Formula; System; Theory; Remark; E_vac − E_VBM [eV]
Hf2PtS5Se; sheet, +2% uniaxial strain in its plane, at right angles to a shortest lattice vector, other dimensions held; HSE06@PBE; doubtful; 6.49